Q: What does DFT-HSE06 give for Zn on Ga's site next to a vacancy of Sb in zinc-blende GaSb (F-43m) (in its lowest form at each charge) (remark: not checked against measurements)?
A: The lowest principal value of the elastic dipole (positive if it expands the crystal) (charge 0) is -12.1 eV, the middle principal value of the elastic dipole (positive if it expands the crystal) (charge 0) is -2.2 eV and the highest principal value of the elastic dipole (positive if it expands the crystal) (charge 0) is -0.5 eV.

Task: estimate the DD-r²SCAN result for a cobalt substitutional on hafnium in hafnon (hafnium(IV) silicate) (lowest-energy configuration for each charge state) (remark: the supercell may bias an open shell's anisotropy; not checked against measurements).
Answer: lowest principal value of the elastic dipole (positive if it expands the crystal) (charge 0) -9.4 eV, middle principal value of the elastic dipole (positive if it expands the crystal) (charge 0) -3.8 eV and highest principal value of the elastic dipole (positive if it expands the crystal) (charge 0) -0.4 eV

Task: estimate the DFT-r2SCAN result for a cobalt substitutional on aluminum in rhombohedral lanthanum aluminum oxide (lowest-energy configuration for each charge state) (remark: rough, as the host's stress is far from linear; the supercell may bias an open shell's anisotropy; not checked against measurements).
Answer: lowest principal value of the elastic dipole (positive if it expands the crystal) (charge -1, Fermi level at the valence band top) 9.3 eV, middle principal value of the elastic dipole (positive if it expands the crystal) (charge -1, Fermi level at the valence band top) 11.5 eV and highest principal value of the elastic dipole (positive if it expands the crystal) (charge -1, Fermi level at the valence band top) 11.5 eV

Task: estimate the DFT-HSE06 result for a defect pair of a nitrogen substitutional on oxygen and a titanium substitutional on hafnium in ordered Hf0.5Zr0.5O2 (Pc) (ordered alloy, ground-state structure in each charge state) (remark: not checked against measurements).
Answer: lowest principal value of the elastic dipole (positive if it expands the crystal) (charge +1, Fermi level at the valence band top) -5.5 eV, middle principal value of the elastic dipole (positive if it expands the crystal) (charge +1, Fermi level at the valence band top) -1.2 eV and highest principal value of the elastic dipole (positive if it expands the crystal) (charge +1, Fermi level at the valence band top) 2.6 eV

Q: What does DFT-HSE06 give for a defect pair of a calcium substitutional on aluminum and a zirconium substitutional on aluminum in α-aluminium oxide (lowest-energy configuration for each charge state) (remark: the supercell may bias an open shell's anisotropy; not checked against measurements)?
A: The lowest principal value of the elastic dipole (positive if it expands the crystal) (charge -1, Fermi level at the valence band top) is 24.5 eV, the middle principal value of the elastic dipole (positive if it expands the crystal) (charge -1, Fermi level at the valence band top) is 49.2 eV and the highest principal value of the elastic dipole (positive if it expands the crystal) (charge -1, Fermi level at the valence band top) is 49.2 eV.

Task: estimate the DFT-r2SCAN result for B on Si's site next to Ga on Si's site in alpha-quartz SiO2 (P3221) (in its lowest form at each charge) (remark: the pair may not be bound; not checked against measurements).
Answer: lowest principal value of the elastic dipole (positive if it expands the crystal) (charge -2, Fermi level at the valence band top) -3.8 eV, middle principal value of the elastic dipole (positive if it expands the crystal) (charge -2, Fermi level at the valence band top) -2.5 eV and highest principal value of the elastic dipole (positive if it expands the crystal) (charge -2, Fermi level at the valence band top) 2.3 eV

Q: What does DFT-HSE06 give for a defect pair of antisite arsenic on the boron sublattice and a boron vacancy defect in cubic boron monoarsenide (F-43m) (lowest-energy configuration for each charge state) (remark: not checked against measurements)?
A: The lowest principal value of the elastic dipole (positive if it expands the crystal) (charge 0) is 5.7 eV, the middle principal value of the elastic dipole (positive if it expands the crystal) (charge 0) is 10.8 eV and the highest principal value of the elastic dipole (positive if it expands the crystal) (charge 0) is 18.2 eV.

Q: What does DD-r²SCAN give for a defect pair of a scandium substitutional on aluminum and the hydrogen interstitial in wurtzite aluminium nitride (lowest-energy configuration for each charge state) (remark: not checked against measurements)?
A: The lowest principal value of the elastic dipole (positive if it expands the crystal) (charge -1, Fermi level at the valence band top) is 8.8 eV, the middle principal value of the elastic dipole (positive if it expands the crystal) (charge -1, Fermi level at the valence band top) is 16.9 eV and the highest principal value of the elastic dipole (positive if it expands the crystal) (charge -1, Fermi level at the valence band top) is 19.9 eV.

Task: estimate the DD-r²SCAN result for Sc on Hf's site next to Sc on Hf's site in monoclinic HfO2 (P21/c) (in its lowest form at each charge) (remark: the pair may not be bound; not checked against measurements).
Answer: lowest principal value of the elastic dipole (positive if it expands the crystal) (charge -2, Fermi level at the valence band top) -1.6 eV, middle principal value of the elastic dipole (positive if it expands the crystal) (charge -2, Fermi level at the valence band top) 0.4 eV and highest principal value of the elastic dipole (positive if it expands the crystal) (charge -2, Fermi level at the valence band top) 8.8 eV

Q: What does DD-r²SCAN give for a defect pair of a lithium substitutional on magnesium and a nitrogen substitutional on oxygen in magnesium monoxide (Fm-3m) (lowest-energy configuration for each charge state) (remark: the supercell may bias an open shell's anisotropy; not checked against measurements)?
A: The lowest principal value of the elastic dipole (positive if it expands the crystal) (charge 0) is 0.1 eV, the middle principal value of the elastic dipole (positive if it expands the crystal) (charge 0) is 2.6 eV and the highest principal value of the elastic dipole (positive if it expands the crystal) (charge 0) is 6.9 eV.

Q: What does DFT-r2SCAN give for Al on Si's site next to C on Si's site in β-Si3N4 (P63/m) (in its lowest form at each charge) (remark: not checked against measurements)?
A: The lowest principal value of the elastic dipole (positive if it expands the crystal) (charge -1, Fermi level at the valence band top) is -11.4 eV, the middle principal value of the elastic dipole (positive if it expands the crystal) (charge -1, Fermi level at the valence band top) is -8.9 eV and the highest principal value of the elastic dipole (positive if it expands the crystal) (charge -1, Fermi level at the valence band top) is -8.8 eV.

Task: estimate the DFT-HSE06 result for In on Si's site next to In on Si's site in diamond cubic Si (Fd-3m) (in its lowest form at each charge).
Answer: lowest principal value of the elastic dipole (positive if it expands the crystal) (charge 0) 3.9 eV, middle principal value of the elastic dipole (positive if it expands the crystal) (charge 0) 19.2 eV and highest principal value of the elastic dipole (positive if it expands the crystal) (charge 0) 19.2 eV

Q: What does DFT-HSE06 give for a defect pair of a nitrogen substitutional on sulfur and a sulfur vacancy defect in sphalerite (zinc(II) sulfide) (at the global minimum of its migration energy profile) (remark: not checked against measurements)?
A: The lowest principal value of the elastic dipole (positive if it expands the crystal) (charge +1, Fermi level at the valence band top) is -1.6 eV, the middle principal value of the elastic dipole (positive if it expands the crystal) (charge +1, Fermi level at the valence band top) is -1.6 eV and the highest principal value of the elastic dipole (positive if it expands the crystal) (charge +1, Fermi level at the valence band top) is 0.8 eV.

Task: estimate the DFT-r2SCAN result for a sulfur substitutional on zirconium in rock salt zirconium(III) nitride (remark: not checked against measurements).
Answer: lowest principal value of the elastic dipole (positive if it expands the crystal) 10.0 eV, middle principal value of the elastic dipole (positive if it expands the crystal) 10.0 eV and highest principal value of the elastic dipole (positive if it expands the crystal) 11.1 eV

Q: What does DD-r²SCAN give for a defect pair of a zirconium substitutional on lanthanum and a lanthanum vacancy defect in A-lanthanum(III) oxide (lowest-energy configuration for each charge state) (remark: the supercell may bias an open shell's anisotropy; not checked against measurements)?
A: The lowest principal value of the elastic dipole (positive if it expands the crystal) (charge -3, Fermi level at the valence band top) is -0.2 eV, the middle principal value of the elastic dipole (positive if it expands the crystal) (charge -3, Fermi level at the valence band top) is 7.0 eV and the highest principal value of the elastic dipole (positive if it expands the crystal) (charge -3, Fermi level at the valence band top) is 8.2 eV.

Q: What does DD-r²SCAN give for a bismuth substitutional on silicon in sinoite (disilicon dinitride oxide) (lowest-energy configuration for each charge state) (remark: a doubtful state; not checked against measurements)?
A: The lowest principal value of the elastic dipole (positive if it expands the crystal) (charge -1, Fermi level at the valence band top) is 4.3 eV, the middle principal value of the elastic dipole (positive if it expands the crystal) (charge -1, Fermi level at the valence band top) is 17.3 eV and the highest principal value of the elastic dipole (positive if it expands the crystal) (charge -1, Fermi level at the valence band top) is 32.2 eV.

Task: estimate the DD-r²SCAN result for a defect pair of a silicon vacancy defect and the fluorine interstitial in 4H-carborundum (lowest-energy configuration for each charge state) (remark: not checked against measurements).
Answer: lowest principal value of the elastic dipole (positive if it expands the crystal) (charge -2, Fermi level at the valence band top) 8.1 eV, middle principal value of the elastic dipole (positive if it expands the crystal) (charge -2, Fermi level at the valence band top) 10.8 eV and highest principal value of the elastic dipole (positive if it expands the crystal) (charge -2, Fermi level at the valence band top) 20.2 eV

Task: estimate the DFT-r2SCAN result for As on P's site next to a vacancy of P in zinc-blende GaP (F-43m) (in the lowest form on its migration path) (remark: not checked against measurements).
Answer: lowest principal value of the elastic dipole (positive if it expands the crystal) (charge +1, Fermi level at the valence band top) -7.1 eV, middle principal value of the elastic dipole (positive if it expands the crystal) (charge +1, Fermi level at the valence band top) 1.4 eV and highest principal value of the elastic dipole (positive if it expands the crystal) (charge +1, Fermi level at the valence band top) 2.9 eV

Q: What does DFT-r2SCAN give for vanadium (V, which isn't a vacancy) on Zn's site in wurtzite ZnO (P63mc) (in its lowest form at each charge) (remark: not checked against measurements)?
A: The lowest principal value of the elastic dipole (positive if it expands the crystal) (charge +3, Fermi level at the valence band top) is 11.7 eV, the middle principal value of the elastic dipole (positive if it expands the crystal) (charge +3, Fermi level at the valence band top) is 15.1 eV and the highest principal value of the elastic dipole (positive if it expands the crystal) (charge +3, Fermi level at the valence band top) is 15.1 eV.

Task: estimate the DFT-r2SCAN result for La on Zr's site next to Ta on Zr's site in monoclinic ZrO2 (P21/c) (in its lowest form at each charge) (remark: not checked against measurements).
Answer: lowest principal value of the elastic dipole (positive if it expands the crystal) (charge 0) 5.9 eV, middle principal value of the elastic dipole (positive if it expands the crystal) (charge 0) 12.9 eV and highest principal value of the elastic dipole (positive if it expands the crystal) (charge 0) 16.1 eV

Q: What does DFT-HSE06 give for the platinum interstitial in rutile germanium oxide (at the global minimum of its migration energy profile) (remark: not checked against measurements)?
A: The lowest principal value of the elastic dipole (positive if it expands the crystal) (charge +2, Fermi level at the valence band top) is 33.2 eV, the middle principal value of the elastic dipole (positive if it expands the crystal) (charge +2, Fermi level at the valence band top) is 35.6 eV and the highest principal value of the elastic dipole (positive if it expands the crystal) (charge +2, Fermi level at the valence band top) is 47.4 eV.

Task: estimate the DD-r²SCAN result for a vacancy of Se next to a vacancy of Zn in zinc-blende ZnSe (F-43m) (in its lowest form at each charge) (remark: not checked against measurements).
Answer: lowest principal value of the elastic dipole (positive if it expands the crystal) (charge -2, Fermi level at the valence band top) -18.6 eV, middle principal value of the elastic dipole (positive if it expands the crystal) (charge -2, Fermi level at the valence band top) -18.6 eV and highest principal value of the elastic dipole (positive if it expands the crystal) (charge -2, Fermi level at the valence band top) -11.4 eV

Task: estimate the DD-r²SCAN result for a defect pair of a cadmium substitutional on gallium and a zinc substitutional on gallium in wurtzite gallium mononitride (P63mc) (lowest-energy configuration for each charge state) (remark: not checked against measurements).
Answer: lowest principal value of the elastic dipole (positive if it expands the crystal) (charge -1, Fermi level at the valence band top) 8.1 eV, middle principal value of the elastic dipole (positive if it expands the crystal) (charge -1, Fermi level at the valence band top) 14.4 eV and highest principal value of the elastic dipole (positive if it expands the crystal) (charge -1, Fermi level at the valence band top) 17.5 eV

Q: What does DFT-HSE06 give for the sulfur–vacancy pair in diamond-cubic germanium (Fd-3m) (lowest-energy configuration for each charge state)?
A: The lowest principal value of the elastic dipole (positive if it expands the crystal) (charge +1, Fermi level at the valence band top) is -17.8 eV, the middle principal value of the elastic dipole (positive if it expands the crystal) (charge +1, Fermi level at the valence band top) is -6.5 eV and the highest principal value of the elastic dipole (positive if it expands the crystal) (charge +1, Fermi level at the valence band top) is 4.3 eV.